Computed values

| compound | system | theory | remark | result |
|---|---|---|---|---|
| amorphous InGaZnO4 of low density (5.24 g/cm³) | O atom (neighbours Ga at 1.87 Å (which has 4 O), In at 2.02 Å (4 O), Zn at 2.17 Å (4 O); 1.84 Å from the defect) at an O vacancy (charge +2; the missing O was bonded to 1 In, 2 Ga and 1 Zn; nearest metals Ga at 1.9 Å, Ga at 2.0 Å, Zn at 2.1 Å, In at 2.5 Å and Zn at 3.7 Å), 1 eV broadening, energy scale calibrated to ZnO's measured peak | r2SCAN with a full core hole | such values missed their lab check; a learned potential made the glass; includes a lasting rearrangement of the glass | onset of the O K-edge absorption (where the cross-section reaches 0.25 Mb) 530.68 eV; centroid of the O K-edge absorption (over 528 to 548 eV) 538.44 eV; peak energy of the O K-edge absorption (1st of 3 peaks) 532.9 eV; peak energy of the O K-edge absorption (2nd of 3 peaks) 536.3 eV; peak energy of the O K-edge absorption (3rd of 3 peaks) 543.8 eV |
| a-InGaZnO (In:Ga:Zn = 4:2:3) | O atom (of a hydroxyl; neighbours Zn at 1.89 Å (which has 4 O), Zn at 1.93 Å (4 O); H at 0.977 Å; 0.98 Å from the defect) at interstitial H (charge +1; as a hydroxyl; nearest metals Zn at 2.4 Å, Zn at 2.5 Å, Zn at 2.6 Å, In at 2.8 Å and In at 3.6 Å), broadening of 1 eV, energy axis shifted so the ZnO peak matches experiment | r2SCAN with half a core hole | such values missed their lab check; a learned potential made the glass; includes a lasting rearrangement of the glass | onset of the O K-edge absorption (where the cross-section reaches 0.25 Mb) 533.79 eV; centroid of the O K-edge absorption (over 528 to 548 eV) 540.26 eV; peak energy of the O K-edge absorption (1st of 2 peaks) 538.7 eV; peak energy of the O K-edge absorption (2nd of 2 peaks) 544.1 eV |
| amorphous In-Ga-Zn oxide (In:Ga:Zn = 4:1:1) | O atom (neighbours Zn at 1.93 Å (which has 4 O), Zn at 1.94 Å (4 O), In at 2.01 Å (5 O), Zn at 2.16 Å (5 O)), defect-free, quenched sample 1, 1 eV broadening, energy scale calibrated to ZnO's measured peak | r2SCAN with half a core hole | such values missed their lab check; a learned potential made the glass | onset of the O K-edge absorption (where the cross-section reaches 0.25 Mb) 531.60 eV; centroid of the O K-edge absorption (over 528 to 548 eV) 539.20 eV; peak energy of the O K-edge absorption (1st of 4 peaks) 534.2 eV; peak energy of the O K-edge absorption (2nd of 4 peaks) 537.5 eV; peak energy of the O K-edge absorption (3rd of 4 peaks) 539.5 eV; peak energy of the O K-edge absorption (4th of 4 peaks) 547.0 eV |
| amorphous In-Ga-Zn oxide (In:Ga:Zn = 1:1:2) | O atom (neighbours Ga at 1.87 Å (which has 4 O), Zn at 1.99 Å (3 O), Zn at 2.14 Å (4 O), In at 2.17 Å (6 O)), defect-free, quenched sample 2, 1 eV broadening, energy scale calibrated to ZnO's measured peak | r2SCAN with a full core hole | such values missed their lab check; a learned potential made the glass | onset of the O K-edge absorption (where the cross-section reaches 0.25 Mb) 532.54 eV; centroid of the O K-edge absorption (over 528 to 548 eV) 538.30 eV; peak energy of the O K-edge absorption (1st of 2 peaks) 534.2 eV; peak energy of the O K-edge absorption (2nd of 2 peaks) 537.1 eV |
| indium zinc oxide (amorphous, 1 In per 1 Zn) | O atom (neighbours Zn at 2.05 Å (which has 4 O), In at 2.13 Å (5 O), In at 2.13 Å (5 O), In at 2.14 Å (6 O); 2.67 Å from the defect) at an O vacancy (charge 0; the missing O was bonded to 3 In and 1 Zn; nearest metals Zn at 1.9 Å, In at 2.1 Å, In at 2.2 Å, In at 2.7 Å and Zn at 3.3 Å), broadening of 1 eV, energy axis shifted so the ZnO peak matches experiment | r2SCAN with a full core hole | such values missed their lab check; a learned potential made the glass; the structure isn't a minimum in HSE06; it may ionize in a larger cell | onset of the O K-edge absorption (where the cross-section reaches 0.25 Mb) 530.98 eV; centroid of the O K-edge absorption (over 528 to 548 eV) 538.28 eV; peak energy of the O K-edge absorption (1st of 2 peaks) 536.4 eV; peak energy of the O K-edge absorption (2nd of 2 peaks) 544.5 eV |
| a-InGaZnO (In:Ga:Zn = 2:1:1) | O atom (neighbours Zn at 1.98 Å (which has 4 O), In at 2.06 Å (5 O), In at 2.09 Å (6 O)), non-defective cell, melt-quench realization 2, spectrum broadened by 1 eV, photon energies calibrated using the experimental ZnO peak | LAK with a full core hole on r2SCAN geometries | such values missed their lab check; a learned potential made the glass | onset of the O K-edge absorption (where the cross-section reaches 0.25 Mb) 531.37 eV; centroid of the O K-edge absorption (over 528 to 548 eV) 538.01 eV; peak energy of the O K-edge absorption (1st of 2 peaks) 534.1 eV; peak energy of the O K-edge absorption (2nd of 2 peaks) 537.4 eV |
| a-InGaZnO (In:Ga:Zn = 1:1:4) | O atom (neighbours Zn at 1.92 Å (which has 4 O), Zn at 2.00 Å (4 O), Zn at 2.01 Å (4 O), Zn at 2.05 Å (4 O); 2.42 Å from the defect) at an O vacancy (charge +2; the missing O was bonded to 1 Ga and 3 Zn; nearest metals Zn at 2.2 Å, Zn at 2.4 Å, Ga at 2.4 Å, Zn at 2.6 Å and Ga at 3.1 Å), broadening of 1 eV, energy axis shifted so the ZnO peak matches experiment | r2SCAN with half a core hole | such values missed their lab check; a learned potential made the glass | onset of the O K-edge absorption (where the cross-section reaches 0.25 Mb) 532.11 eV; centroid of the O K-edge absorption (over 528 to 548 eV) 538.75 eV; peak energy of the O K-edge absorption (1st of 5 peaks) 534.8 eV; peak energy of the O K-edge absorption (2nd of 5 peaks) 536.4 eV; peak energy of the O K-edge absorption (3rd of 5 peaks) 538.6 eV; peak energy of the O K-edge absorption (4th of 5 peaks) 542.2 eV |
| a-InGaZnO (In:Ga:Zn = 1:3:6) | O atom (neighbours Ga at 1.85 Å (which has 4 O), Ga at 1.85 Å (4 O), Zn at 2.02 Å (3 O); 3.46 Å from the defect) at an O vacancy (charge 0; the missing O was bonded to 1 Ga and 2 Zn; nearest metals Ga at 1.5 Å, Zn at 1.6 Å, Zn at 2.6 Å, Ga at 2.9 Å and Zn at 3.7 Å), broadening of 1 eV, energy axis shifted so the ZnO peak matches experiment | r2SCAN with a full core hole | such values missed their lab check; a learned potential made the glass; includes a lasting rearrangement of the glass | onset of the O K-edge absorption (where the cross-section reaches 0.25 Mb) 532.32 eV; centroid of the O K-edge absorption (over 528 to 548 eV) 538.79 eV; peak energy of the O K-edge absorption (1st of 4 peaks) 534.5 eV; peak energy of the O K-edge absorption (2nd of 4 peaks) 537.4 eV; peak energy of the O K-edge absorption (3rd of 4 peaks) 542.7 eV; peak energy of the O K-edge absorption (4th of 4 peaks) 547.2 eV |
| amorphous Ga2O3 | O atom (neighbours Ga at 1.86 Å (which has 4 O), Ga at 1.88 Å (4 O), Ga at 1.94 Å (6 O)), defect-free, quenched sample 2, 1 eV broadening, energy scale calibrated to ZnO's measured peak | r2SCAN with half a core hole | such values missed their lab check; a learned potential made the glass | onset of the O K-edge absorption (where the cross-section reaches 0.25 Mb) 533.13 eV; centroid of the O K-edge absorption (over 528 to 548 eV) 539.38 eV; peak energy of the O K-edge absorption (1st of 3 peaks) 536.2 eV; peak energy of the O K-edge absorption (2nd of 3 peaks) 538.5 eV; peak energy of the O K-edge absorption (3rd of 3 peaks) 546.8 eV |
| a-InGaZnO (In:Ga:Zn = 1:3:2) | O atom (neighbours Ga at 1.84 Å (which has 4 O), Ga at 1.86 Å (5 O), Zn at 1.91 Å (5 O)), non-defective cell, melt-quench realization 3, spectrum broadened by 1 eV, photon energies calibrated using the experimental ZnO peak | LAK with a full core hole on r2SCAN geometries | such values missed their lab check; a learned potential made the glass | onset of the O K-edge absorption (where the cross-section reaches 0.25 Mb) 532.05 eV; centroid of the O K-edge absorption (over 528 to 548 eV) 538.91 eV; peak energy of the O K-edge absorption (1st of 3 peaks) 535.3 eV; peak energy of the O K-edge absorption (2nd of 3 peaks) 539.8 eV; peak energy of the O K-edge absorption (3rd of 3 peaks) 545.9 eV |
| a-InGaZnO (In:Ga:Zn = 3:1:2) | O atom (neighbours Zn at 2.00 Å (which has 4 O), Zn at 2.00 Å (4 O), Ga at 2.09 Å (5 O), In at 2.16 Å (6 O)), non-defective cell, melt-quench realization 1, spectrum broadened by 1 eV, photon energies calibrated using the experimental ZnO peak | LAK with a full core hole on r2SCAN geometries | such values missed their lab check; a learned potential made the glass | onset of the O K-edge absorption (where the cross-section reaches 0.25 Mb) 531.42 eV; centroid of the O K-edge absorption (over 528 to 548 eV) 538.59 eV; peak energy of the O K-edge absorption (1st of 4 peaks) 533.8 eV; peak energy of the O K-edge absorption (2nd of 4 peaks) 536.7 eV; peak energy of the O K-edge absorption (3rd of 4 peaks) 539.5 eV; peak energy of the O K-edge absorption (4th of 4 peaks) 541.8 eV |
| a-InGaZnO (In:Ga:Zn = 5:1:6) | O atom (neighbours Zn at 2.00 Å (which has 4 O), Zn at 2.19 Å (5 O), In at 2.19 Å (6 O), In at 2.21 Å (6 O)), non-defective cell, melt-quench realization 3, spectrum broadened by 1 eV, photon energies calibrated using the experimental ZnO peak | r2SCAN with a full core hole | such values missed their lab check; a learned potential made the glass | onset of the O K-edge absorption (where the cross-section reaches 0.25 Mb) 531.61 eV; centroid of the O K-edge absorption (over 528 to 548 eV) 537.87 eV; peak energy of the O K-edge absorption (1st of 2 peaks) 534.2 eV; peak energy of the O K-edge absorption (2nd of 2 peaks) 537.7 eV |
| amorphous In-Ga oxide (In:Ga = 1:1) | O atom (of those within 4 Å) whose 1s level changes most at an O vacancy (charge +2) | r2SCAN with half a core hole | such values missed their lab check; a learned potential made the glass; some sites include a lasting rearrangement of the glass | onset of the O K-edge absorption (where the cross-section reaches 0.25 Mb, with 1 eV broadening, calibrated to ZnO's measured peak, mean over 16 sites) 531.82 eV; onset of the O K-edge absorption (where the cross-section reaches 0.25 Mb, with 1 eV broadening, calibrated to ZnO's measured peak, lowest of 16 sites) 530.84 eV; onset of the O K-edge absorption (where the cross-section reaches 0.25 Mb, with 1 eV broadening, calibrated to ZnO's measured peak, highest of 16 sites) 532.64 eV; scatter (1σ) of the onset of the O K-edge absorption (over 16 sites) 0.49 eV; onset of the O K-edge absorption (where the cross-section reaches 0.25 Mb, with 1 eV broadening, calibrated to ZnO's measured peak, mean over the 4 sites where it's bonded to 2 In and 1 Ga) 531.52 eV; onset of the O K-edge absorption (where the cross-section reaches 0.25 Mb, with 1 eV broadening, calibrated to ZnO's measured peak, mean over the 6 sites where it's bonded to 1 In and 2 Ga) 532.09 eV |